Relaxed structures from a DFT study of one Zr atom on free-standing pristine monolayer 1T-HfSe2

They can include metastable forms and reference structures, such as a clean host or a free molecule. Learned potentials proposed many of the starting structures, and made any amorphous part.

A slab (Hf16Se32Zr), relaxed in r2SCAN+rVV10:
49
Lattice="15.019 0 0 -7.5095 13.0068 0 0 0 17" pbc="T T F"
Se 4.705 2.719 6.447
Se 8.432 2.718 6.446
Se 6.568 5.946 6.446
Se 6.57 12.466 6.423
Se 0.912 2.696 6.526
Se 12.227 2.695 6.526
Se -0.94 5.962 6.525
Se 2.801 5.971 6.502
Se 10.339 5.971 6.5
Se -2.818 9.215 6.525
Se 0.938 9.215 6.525
Se 4.693 9.245 6.527
Se 8.445 9.245 6.526
Se -0.94 12.449 6.501
Se -4.721 12.451 6.526
Se 2.842 12.451 6.527
Hf 6.568 1.616 8.042
Hf 2.869 1.66 7.971
Hf 10.266 1.659 7.97
Hf 4.679 4.883 8.044
Hf 8.457 4.886 8.04
Hf 6.569 8.063 7.97
Hf 14.08 1.54 8.08
Hf 0.931 4.869 8.071
Hf 12.204 4.866 8.071
Hf -0.942 8.13 8.089
Hf 2.823 8.141 8.072
Hf 10.315 8.143 8.071
Hf -2.832 11.386 8.071
Hf 0.947 11.382 8.071
Hf 4.767 11.427 8.081
Hf 8.368 11.427 8.082
Se 4.705 0.56 9.602
Se 8.434 0.561 9.601
Se -0.94 3.757 9.632
Se 2.836 3.797 9.603
Se 6.57 3.795 9.58
Se 10.302 3.798 9.601
Se -2.825 7.043 9.629
Se 0.944 7.043 9.63
Se 4.701 7.026 9.602
Se 8.439 7.026 9.601
Se -4.727 10.316 9.633
Se -0.94 10.306 9.63
Se 2.848 10.317 9.633
Se 1.118 0.648 9.722
Se 12.02 0.648 9.723
Se 6.569 10.088 9.724
Zr 6.569 12.465 10.577

A slab (Hf16Se32Zr), relaxed in r2SCAN+rVV10:
49
Lattice="15.019 0 0 -7.5095 13.0068 0 0 0 17" pbc="T T F"
Se 0.936 2.696 6.395
Se 4.741 2.721 6.359
Se 8.447 2.711 6.416
Se 12.151 2.722 6.361
Se 6.585 5.914 6.361
Se 10.307 5.913 6.361
Se -0.95 5.958 6.365
Se 2.823 5.958 6.365
Se -2.831 9.221 6.394
Se 0.938 9.225 6.365
Se 4.705 9.221 6.396
Se 8.446 9.189 6.354
Se -4.676 12.477 6.354
Se -0.907 12.505 6.359
Se 2.781 12.505 6.36
Se 6.548 12.478 6.354
Hf 8.445 11.381 7.829
Hf 2.903 1.671 7.859
Hf 13.989 1.672 7.859
Hf 0.937 4.887 7.922
Hf 6.576 8.031 7.861
Hf 10.317 8.031 7.86
Hf -0.939 8.128 7.922
Hf 2.811 8.13 7.923
Hf -2.736 11.439 7.858
Hf 4.61 11.441 7.86
Hf 6.596 1.643 7.999
Hf 10.296 1.641 8.001
Hf 8.445 4.85 8.001
Hf -2.802 4.887 7.958
Hf 4.674 4.887 7.957
Hf 0.936 11.361 7.955
Se 4.672 0.531 9.492
Se 8.446 0.532 9.544
Se 12.22 0.531 9.495
Se 0.937 0.66 9.547
Se -0.936 3.785 9.491
Se 2.81 3.785 9.491
Se 6.558 3.799 9.545
Se 10.334 3.801 9.545
Se 0.937 7.046 9.482
Se -2.824 7.054 9.491
Se 4.697 7.053 9.492
Se 8.446 7.068 9.495
Se -4.594 10.24 9.546
Se 6.468 10.24 9.548
Se -0.95 10.3 9.49
Se 2.823 10.3 9.491
Zr -6.572 11.382 10.646

A slab (Hf16Se32Zr), relaxed in r2SCAN+rVV10:
49
Lattice="15.019 0 0 -7.5095 13.0068 0 0 0 17" pbc="T T F"
Se 8.423 2.741 6.447
Se 12.148 2.742 6.446
Se 10.285 5.968 6.447
Se -4.734 12.488 6.424
Se 0.924 2.717 6.526
Se 4.628 2.717 6.527
Se -0.964 5.993 6.503
Se 2.776 5.984 6.523
Se 6.515 5.992 6.502
Se 0.898 9.237 6.525
Se 4.654 9.237 6.524
Se -2.857 9.266 6.526
Se 8.408 9.266 6.526
Se -1.005 12.474 6.527
Se 2.776 12.471 6.502
Se 6.556 12.474 6.526
Hf 10.285 1.636 8.043
Hf 6.59 1.683 7.973
Hf 13.981 1.684 7.97
Hf 8.397 4.907 8.043
Hf 12.174 4.907 8.043
Hf 10.285 8.085 7.972
Hf 2.776 1.562 8.08
Hf 0.905 4.889 8.071
Hf 4.647 4.888 8.072
Hf -0.988 8.165 8.071
Hf 2.777 8.152 8.089
Hf 6.539 8.164 8.071
Hf -6.536 11.447 8.08
Hf -2.932 11.448 8.081
Hf 0.884 11.406 8.071
Hf 4.667 11.406 8.07
Se 8.422 0.582 9.603
Se 12.15 0.582 9.602
Se -1 3.82 9.602
Se 2.776 3.778 9.634
Se 6.552 3.821 9.603
Se 10.285 3.817 9.579
Se -2.865 7.049 9.603
Se 8.416 7.049 9.603
Se 0.892 7.064 9.628
Se 4.66 7.065 9.629
Se -1.011 10.338 9.634
Se 2.776 10.328 9.628
Se 6.563 10.338 9.633
Se 0.717 0.669 9.721
Se 4.835 0.669 9.722
Se -4.734 10.111 9.722
Zr -4.734 12.489 10.576

A slab (Hf16Se32Zr, net moment 2 μB), relaxed in r2SCAN+rVV10:
49
Lattice="15.019 0 0 -7.5095 13.0068 0 0 0 17" pbc="T T F"
Se 4.698 2.714 6.605
Se 8.44 2.714 6.606
Se 6.569 5.955 6.606
Se 0.897 2.749 6.744
Se 12.24 2.749 6.744
Se -0.94 5.957 6.743
Se 2.785 5.98 6.699
Se 10.355 5.98 6.7
Se -2.825 9.218 6.745
Se 0.942 9.217 6.743
Se 4.639 9.229 6.744
Se 8.498 9.228 6.741
Se -4.682 12.414 6.742
Se -0.941 12.43 6.699
Se 2.8 12.414 6.742
Se 6.568 12.467 7.468
Hf 6.569 1.64 8.195
Hf 2.878 1.661 8.21
Hf 10.26 1.662 8.211
Hf 4.7 4.873 8.195
Hf 8.435 4.872 8.195
Hf 6.573 8.057 8.21
Hf 0.976 4.909 8.3
Hf 12.161 4.91 8.301
Hf -0.937 8.127 8.251
Hf 2.809 8.082 8.301
Hf 10.334 8.083 8.3
Hf -2.773 11.398 8.301
Hf 0.888 11.4 8.301
Hf -0.941 1.891 8.412
Hf -6.346 11.25 8.411
Hf 4.462 11.251 8.41
Se 4.744 0.582 9.806
Se 8.394 0.581 9.807
Se 2.873 3.821 9.806
Se 6.569 3.794 9.751
Se 10.265 3.821 9.807
Se 4.698 6.982 9.806
Se 8.438 6.982 9.806
Se 1.203 0.695 9.944
Se 11.935 0.696 9.945
Se -2.805 7.056 9.863
Se 0.921 7.055 9.863
Se 6.571 9.991 9.943
Se -0.941 10.283 9.863
Se -0.94 3.911 9.988
Se -4.596 10.24 9.989
Se 2.715 10.24 9.988
Zr 6.57 12.465 10.395

A slab (Hf16Se32Zr, net moment 2 μB), relaxed in r2SCAN+rVV10:
49
Lattice="15.019 0 0 -7.5095 13.0068 0 0 0 17" pbc="T T F"
Se 6.507 11.975 6.234
Se 4.646 8.515 6.351
Se 8.506 8.921 6.59
Se -4.641 12.568 6.724
Se -2.774 9.228 6.832
Se 2.799 5.724 6.891
Se 6.611 5.683 6.897
Se 0.961 9.286 6.853
Se 4.734 2.627 6.991
Se -0.827 12.532 6.959
Se 10.413 5.805 7.053
Se -0.967 5.958 7.077
Se 8.611 2.663 7.245
Se 0.764 2.799 7.215
Se 2.999 12.774 7.24
Se 12.413 2.627 7.578
Hf 4.415 10.637 7.65
Hf 8.415 11.204 7.855
Hf 6.539 7.948 8.194
Hf 2.751 7.934 8.329
Hf 10.318 8.137 8.349
Hf -2.843 11.396 8.348
Hf 2.796 1.633 8.449
Zr 13.139 0 8.498
Hf 4.673 4.813 8.543
Hf -0.922 8.196 8.457
Hf 0.953 11.375 8.553
Hf 6.593 1.614 8.653
Hf 8.452 4.874 8.652
Hf 1.002 5.074 8.671
Hf -2.788 5.062 8.806
Hf 10.355 1.805 9.145
Hf -0.667 2.37 9.355
Se 6.356 10.383 9.424
Se 0.753 0.235 9.76
Se 2.983 10.208 9.789
Se -4.861 10.346 9.758
Se 4.718 7.051 9.924
Se 8.356 7.204 9.948
Se 4.579 0.477 10.043
Se -0.984 10.382 10.01
Se 2.79 3.722 10.148
Se -2.86 7.326 10.103
Se 0.951 7.282 10.109
Se 6.525 3.781 10.17
Se 8.392 0.441 10.278
Se 10.264 4.087 10.411
Se -0.896 4.494 10.651
Se 12.268 1.033 10.766

A slab (Hf16Se32Zr, net moment 2 μB), relaxed in r2SCAN+rVV10:
49
Lattice="15.019 0 0 -7.5095 13.0068 0 0 0 17" pbc="T T F"
Zr 12.201 0.544 6.604
Se 1.038 2.769 7.013
Se 8.345 2.769 7.012
Se 4.691 9.097 7.011
Se 4.692 2.725 7.138
Se 12.2 3.019 7.056
Se 2.827 5.955 7.137
Se 6.557 5.956 7.137
Se 2.548 12.312 7.056
Se 6.835 12.311 7.055
Se -0.948 6.029 7.195
Se 10.331 6.029 7.194
Se 0.875 9.188 7.194
Se 8.508 9.188 7.194
Se -4.642 12.427 7.195
Se -0.994 12.426 7.195
Se -2.818 9.214 7.251
Hf -0.713 1.76 8.587
Hf 10.096 1.758 8.587
Hf 4.694 11.12 8.585
Hf 2.859 1.607 8.701
Hf 6.523 1.609 8.7
Hf 0.944 4.929 8.7
Hf 4.69 4.877 8.744
Hf 8.439 4.927 8.7
Hf 2.776 8.102 8.699
Hf 6.607 8.097 8.699
Hf -2.818 4.952 8.789
Hf -4.683 8.137 8.807
Hf -0.952 8.138 8.807
Hf -6.511 11.343 8.789
Hf 0.874 11.346 8.789
Hf -2.818 11.369 8.807
Se 12.201 0.543 9.532
Se 0.95 0.596 10.256
Se 4.691 0.578 10.302
Se 8.433 0.595 10.256
Se -0.889 3.78 10.256
Se 2.81 3.793 10.256
Se 6.573 3.792 10.255
Se 10.272 3.781 10.256
Se 0.968 7.029 10.302
Se 8.416 7.028 10.301
Se 4.692 7.052 10.254
Se 2.853 10.26 10.255
Se 6.531 10.26 10.256
Se -2.818 7.053 10.396
Se -4.69 10.294 10.395
Se -0.947 10.295 10.396

A slab (Hf16Se32Zr), relaxed in r2SCAN+rVV10:
49
Lattice="15.019 0 0 -7.5095 13.0068 0 0 0 17" pbc="T T F"
Se 1.364 3.054 6.509
Se 6.486 11.924 6.509
Se -4.731 12.486 6.758
Se 4.865 2.805 6.861
Se 8.452 9.016 6.86
Se -2.828 9.16 6.861
Se 0.952 9.206 6.901
Se -0.898 12.501 6.861
Se -0.989 5.887 7.044
Se 6.648 5.917 7.044
Se 2.892 6.003 6.969
Se 4.696 9.127 6.969
Se 2.855 12.546 7.044
Zr -0.34 1.28 7.142
Se 8.557 2.716 7.071
Se 10.375 5.864 7.07
Se 12.424 2.582 7.475
Hf 2.988 1.711 8.252
Hf 8.46 11.189 8.252
Hf -2.841 11.396 8.325
Hf -0.941 8.192 8.443
Hf 0.884 11.35 8.443
Hf 6.58 1.619 8.517
Hf 1.021 4.99 8.506
Hf -4.683 8.124 8.517
Hf 2.826 8.124 8.529
Hf 4.638 11.253 8.505
Hf 4.772 4.896 8.593
Hf 6.593 8.051 8.593
Hf 8.492 4.852 8.698
Hf 10.173 1.537 8.761
Hf -2.816 5.053 8.76
Se 0.722 0.667 9.506
Hf 13.522 1.949 9.76
Se 4.6 0.527 9.951
Se 2.792 3.697 9.98
Se -1.001 10.333 9.986
Se -4.728 10.385 9.95
Se 6.643 10.366 9.98
Se 4.705 7.038 10.144
Se 0.95 7.102 10.067
Se 2.773 10.26 10.067
Se 8.312 0.441 10.168
Se 6.553 3.745 10.171
Se 8.482 7.085 10.171
Se -2.796 7.214 10.168
Se 10.376 3.765 10.258
Se 11.852 0.225 10.491
Se -0.84 4.256 10.491

A slab (Hf16Se32Zr), relaxed in r2SCAN+rVV10:
49
Lattice="15.019 0 0 -7.5095 13.0068 0 0 0 17" pbc="T T F"
Se 11.769 3.045 6.509
Se 6.647 11.915 6.509
Se 2.846 12.479 6.762
Se 8.27 2.796 6.863
Se 4.683 9.009 6.863
Se -2.837 9.197 6.901
Se 0.943 9.152 6.863
Se -0.986 12.493 6.861
Se -0.896 5.878 7.043
Se 6.487 5.909 7.045
Se 10.242 5.995 6.969
Se 8.438 9.119 6.97
Se -4.741 12.538 7.043
Zr 13.473 1.271 7.143
Se 4.578 2.708 7.072
Se 2.761 5.856 7.07
Se 0.709 2.573 7.473
Hf 10.147 1.703 8.256
Hf 4.674 11.182 8.255
Hf 0.957 11.387 8.328
Hf -0.944 8.183 8.443
Hf -2.767 11.343 8.442
Hf 6.555 1.611 8.518
Hf 12.112 4.981 8.504
Hf 2.799 8.117 8.518
Hf 10.309 8.116 8.529
Hf 8.497 11.245 8.506
Hf 8.362 4.889 8.595
Hf 6.541 8.044 8.595
Hf 4.643 4.845 8.699
Hf 2.961 1.529 8.759
Hf 0.932 5.046 8.76
Se 12.413 0.66 9.509
Hf -0.385 1.942 9.759
Se 8.534 0.519 9.952
Se 10.343 3.69 9.982
Se -0.885 10.324 9.987
Se 2.842 10.377 9.954
Se 6.492 10.358 9.982
Se 8.429 7.031 10.144
Se -2.835 7.093 10.066
Se -4.658 10.251 10.067
Se 4.821 0.433 10.168
Se 6.581 3.737 10.173
Se 4.653 7.077 10.171
Se 0.911 7.205 10.168
Se 2.759 3.756 10.258
Se 1.282 0.217 10.491
Se -1.045 4.249 10.491
